Calculated properties

Zr$_{8}$Al$_{2}$C$_{3}$N$_{3}$ in P$\bar{3}$m1, No. 164, neutral C-on-N antisite (C$_{\mathrm{N}}$) (site 1 of 2), supercell size: 48 atoms by r2SCAN -> mean outward shift of the defect site's first shell of neighbours -0.015 Å, largest shift of a host atom 0.037 Å
Hf2Pt3Ni3 in P63/mmc, neutral Pt-on-Hf antisite (site 2 of 2), 48-atom cell by r2SCAN -> mean outward shift of the defect site's first shell of neighbours -0.008 Å, largest shift of a host atom 0.030 Å
Au$_{3}$GaAl$_{2}$ in P2$_{1}$/m, No. 11, neutral Au-on-Ga antisite (Au$_{\mathrm{Ga}}$), supercell size: 24 atoms by r2SCAN -> mean outward shift of the defect site's first shell of neighbours 0.062 Å, largest shift of a host atom 0.186 Å
Sr$_{3}$Ni$_{4}$Sb$_{4}$ in I$\bar{4}$2m, No. 121, neutral Ni vacancy (V$_{\mathrm{Ni}}$), supercell size: 33 atoms by r2SCAN -> mean outward shift of the defect site's first shell of neighbours 0.031 Å, largest shift of a host atom 0.273 Å
ordered Cd$_{0.6}$Hg$_{0.4}$Te in Cm, No. 8, neutral Te-on-Hg antisite (Te$_{\mathrm{Hg}}$) (site 2 of 2), supercell size: 30 atoms by r2SCAN -> mean outward shift of the defect site's first shell of neighbours 0.177 Å, largest shift of a host atom 0.311 Å
ordered Ge$_{0.75}$Si$_{0.25}$ in Pmc2$_{1}$, No. 26, neutral Si vacancy (V$_{\mathrm{Si}}$), supercell size: 32 atoms by r2SCAN -> mean outward shift of the defect site's first shell of neighbours -0.268 Å, largest shift of a host atom 0.334 Å
GaAl$_{6}$As$_{7}$ in R3, No. 146, neutral Al vacancy (V$_{\mathrm{Al}}$) (site 1 of 2), supercell size: 56 atoms by HSE06 -> mean outward shift of the defect site's first shell of neighbours -0.048 Å, largest shift of a host atom 0.063 Å
Pd$_{6}$AuSn$_{12}$ in R$\bar{3}$, No. 148, neutral Au-on-Pd antisite (Au$_{\mathrm{Pd}}$), supercell size: 38 atoms by r2SCAN -> mean outward shift of the defect site's first shell of neighbours 0.072 Å, largest shift of a host atom 0.093 Å
Sc2In2S in R-3m, neutral In-on-Sc antisite, 35-atom cell by r2SCAN -> mean outward shift of the defect site's first shell of neighbours -0.004 Å, largest shift of a host atom 0.669 Å
YPdAuIn in F-43m, neutral Y-on-In antisite, 32-atom cell by r2SCAN -> mean outward shift of the defect site's first shell of neighbours -0.042 Å, largest shift of a host atom 0.078 Å
CaMg3Bi3 in R-3, neutral Mg vacancy, 28-atom cell by PBEsol -> mean outward shift of the defect site's first shell of neighbours -0.288 Å, largest shift of a host atom 2.214 Å
Y$_{6}$InTe$_{5}$ in C2/m, No. 12, neutral Y vacancy (V$_{\mathrm{Y}}$) (site 1 of 2), supercell size: 36 atoms by r2SCAN -> mean outward shift of the defect site's first shell of neighbours -0.023 Å, largest shift of a host atom 0.119 Å
K$_{2}$H$_{6}$SnO$_{6}$ in R$\bar{3}$, No. 148, neutral H vacancy (V$_{\mathrm{H}}$), supercell size: 60 atoms by HSE06 -> mean outward shift of the defect site's first shell of neighbours 0.162 Å, largest shift of a host atom 0.171 Å
Co$_{7}$P$_{4}$ in P$\bar{6}$m2, No. 187, neutral Co vacancy (V$_{\mathrm{Co}}$) (12-fold site), supercell size: 33 atoms by PBEsol -> mean outward shift of the defect site's first shell of neighbours 0.035 Å, largest shift of a host atom 0.267 Å
Sc$_{3}$In$_{3}$Ga$_{2}$N$_{8}$ in Cm, No. 8, neutral Ga-on-In antisite (Ga$_{\mathrm{In}}$) (site 3 of 3), supercell size: 48 atoms by r2SCAN -> mean outward shift of the defect site's first shell of neighbours -0.091 Å, largest shift of a host atom 0.123 Å
NaAu$_{3}$HfTe$_{4}$ in P$\bar{4}$3m, No. 215, neutral Hf vacancy (V$_{\mathrm{Hf}}$), supercell size: 36 atoms by r2SCAN -> mean outward shift of the defect site's first shell of neighbours -0.168 Å, largest shift of a host atom 0.168 Å
ZrSSe in Pmn2$_{1}$, No. 31, neutral Se vacancy (V$_{\mathrm{Se}}$) (site 2 of 2), supercell size: 24 atoms by r2SCAN+D3(BJ) -> mean outward shift of the defect site's first shell of neighbours 0.063 Å, largest shift of a host atom 0.123 Å
Ga$_{6}$N$_{4}$PAs in P3m1, No. 156, neutral N vacancy (V$_{\mathrm{N}}$) (site 2 of 4), supercell size: 36 atoms by r2SCAN -> mean outward shift of the defect site's first shell of neighbours -0.026 Å, largest shift of a host atom 0.287 Å
zircon-type LuCrO$_{4}$, neutral Lu vacancy (V$_{\mathrm{Lu}}$), supercell size: 36 atoms by r2SCAN -> mean outward shift of the defect site's first shell of neighbours 0.110 Å, largest shift of a host atom 0.177 Å
ScPt$_{2}$Zn$_{3}$ in P6/mmm, No. 191, neutral Sc-on-Zn antisite (Sc$_{\mathrm{Zn}}$), supercell size: 36 atoms by r2SCAN -> mean outward shift of the defect site's first shell of neighbours 0.081 Å, largest shift of a host atom 0.178 Å
In$_{2}$Al$_{2}$N$_{3}$P in Pm, No. 6, neutral P vacancy (V$_{\mathrm{P}}$) (next to 2 Al and 2 In), supercell size: 32 atoms by r2SCAN -> mean outward shift of the defect site's first shell of neighbours -0.261 Å, largest shift of a host atom 0.768 Å
CaNiPt3O8 in R-3m, neutral Ni-on-Pt antisite, 26-atom cell by HSE06 -> mean outward shift of the defect site's first shell of neighbours -0.103 Å, largest shift of a host atom 0.111 Å
Pd$_{2}$Ni$_{12}$Ge$_{7}$ in P$\bar{6}$, No. 174, neutral Pd vacancy (V$_{\mathrm{Pd}}$) (site 1 of 2), supercell size: 42 atoms by r2SCAN -> mean outward shift of the defect site's first shell of neighbours -0.013 Å, largest shift of a host atom 0.031 Å
WMo$_{8}$Pt$_{3}$ in P2/m, No. 10, neutral Mo vacancy (V$_{\mathrm{Mo}}$) (site 4 of 5), supercell size: 24 atoms by r2SCAN -> mean outward shift of the defect site's first shell of neighbours -0.025 Å, largest shift of a host atom 0.068 Å
Ni$_{6}$BSi$_{2}$ in P31m, No. 157, neutral Si vacancy (V$_{\mathrm{Si}}$), supercell size: 27 atoms by r2SCAN -> mean outward shift of the defect site's first shell of neighbours 0.016 Å, largest shift of a host atom 0.255 Å
La$_{3}$Pt$_{4}$Ge$_{2}$ in C2/m, No. 12, neutral La vacancy (V$_{\mathrm{La}}$) (site 2 of 2), supercell size: 27 atoms by PBEsol -> mean outward shift of the defect site's first shell of neighbours -0.177 Å, largest shift of a host atom 0.645 Å
Ag5Cu4 in P-3m1, neutral Ag vacancy (site 3 of 3), 36-atom cell by r2SCAN -> mean outward shift of the defect site's first shell of neighbours -0.031 Å, largest shift of a host atom 0.068 Å
In$_{7}$N$_{2}$P$_{2}$Sb$_{3}$ in R3m, No. 160, neutral In vacancy (V$_{\mathrm{In}}$) (site 1 of 7), supercell size: 42 atoms by r2SCAN -> mean outward shift of the defect site's first shell of neighbours -0.487 Å, largest shift of a host atom 0.535 Å
YMn2Si in R3m, neutral Mn vacancy (site 2 of 2), 32-atom cell by PBEsol -> mean outward shift of the defect site's first shell of neighbours -0.080 Å, largest shift of a host atom 0.144 Å
PbGe2Br6 in R-3m, neutral Ge vacancy, 36-atom cell by r2SCAN+rVV10 (remark: doubtful: the cells may differ in a second way, such as a distortion that only some of them made, so their differences needn't come from the stated change) -> mean outward shift of the defect site's first shell of neighbours 0.048 Å, largest shift of a host atom 0.278 Å
ordered Sn$_{0.125}$Ge$_{0.75}$Si$_{0.125}$ in Cm, No. 8, neutral Ge vacancy (V$_{\mathrm{Ge}}$) (site 1 of 12), supercell size: 32 atoms by r2SCAN -> mean outward shift of the defect site's first shell of neighbours -0.480 Å, largest shift of a host atom 1.938 Å
TaNb$_{4}$CN$_{4}$ in I4mm, No. 107, neutral N vacancy (V$_{\mathrm{N}}$) (site 4 of 4), supercell size: 50 atoms by r2SCAN -> mean outward shift of the defect site's first shell of neighbours -0.180 Å, largest shift of a host atom 0.416 Å